First-principles data

DFT-r2SCAN gives CuBiAgO4 [Imma] a magnetic moment per atom of 0.14 Bohr magnetons per atom.
r2SCAN+U predicts that Ba3NiRu2O9 [P63/mmc] has a mean Bader effective charge QB of Ba of 1.62 e, a mean Bader effective charge QB of Ni of 1.41 e, a mean Bader effective charge QB of Ru of 2.01 e and a mean Bader effective charge QB of O of -1.14 e.
DFT-r2SCAN gives hcp Dy [P63/mmc] (remark: 4f moments left out) a d ln M/d ln V of 0.54 and a bulk modulus (K) of 41.6 GPa. As measured, it has a bulk modulus of 38.4 GPa (298 K, isothermal).
DFT-r2SCAN gives LaIrSiN [P4/nmm] (remark: metallic, and in good metals electrons carry most of the heat) an electron thermal conductivity ke at 300 K (WF law) of 20 W/(m K), a Pugh's ductility index (B/G) of 1.85, a speed of longitudinal sound waves of 5.67 km/s, a transverse wave speed cT of 3.18 km/s, a mean sound velocity vm of 3.54 km/s, a Debye temperature θD of 413 K and a κph,min of 1.0 W/(m K).
DFT-r2SCAN predicts that HgTl2F4 [Cmmm] has an E_form of -1.73 eV per atom.
DFT-r2SCAN predicts that Ti2SiP3 [P-4m2] has a Ti-3d N(EF) per eV per Ti atom of 0.46, a Si-3p N(EF) per eV per Si atom of 0.096 and a P-3p N(EF) per eV per P atom of 0.14.
DFT-r2SCAN gives Sc3AsP2 [P-3m1] an electronic density of states at the Fermi level N(EF) of 0.11 per eV per atom.
DFT-r2SCAN gives RhScP [P-62m] a 3d orbital population per Sc atom (occupied states) of 2.0, a Sc 3d-band center vs. EF (occupied states) of -2.86 eV, a 4d orbital population per Rh atom (occupied states) of 8.3, a Rh 4d-band center vs. EF (occupied states) of -3.24 eV, a 3p orbital population per P atom (occupied states) of 3.8 and a P 3p-band center vs. EF (occupied states) of -4.68 eV.
DFT-r2SCAN predicts that ZnCsF3 [P6_3/mmc] has a cesium electric field gradient (Vzz) of 4.33 ×10²¹ V/m², an electric field gradient asymmetry η at the cesium nucleus of 0.00, a Cs quadrupolar coupling magnitude of 0.359 MHz, a highest NQR transition frequency for Cs of 0.077 MHz, a zinc electric field gradient (Vzz) of -2.06 ×10²¹ V/m² and an electric field gradient asymmetry η at the zinc nucleus of 0.00.
DFT-r2SCAN predicts that ZnPd4Mg [C2/m] has a magnesium electric field gradient (Vzz) of 0.15 ×10²¹ V/m², an electric field gradient asymmetry η at the magnesium nucleus of 0.06, a Mg quadrupolar coupling magnitude of 0.702 MHz, a highest NQR transition frequency for Mg of 0.211 MHz, a zinc electric field gradient (Vzz) of -0.87 ×10²¹ V/m² and an electric field gradient asymmetry η at the zinc nucleus of 0.46.
r2SCAN+U+rVV10 predicts that CoHPO3·H2O [Pca2_1] has a mean Bader effective charge QB of Co of 1.48 e, a mean Bader effective charge QB of H of 0.24 e, a mean Bader effective charge QB of P of 3.67 e and a mean Bader effective charge QB of O of -1.46 e.
DFT-r2SCAN gives Al2Ni9Fe [P4/mmm] an Im ε_inter at ħω = 0.5 eV of 38, an Im ε_inter at ħω = 0.75 eV of 58, an Im ε_inter at ħω = 1 eV of 65, an Im ε_inter at ħω = 1.25 eV of 51, an Im ε_inter at ħω = 1.5 eV of 40 and an Im ε_inter at ħω = 2 eV of 29.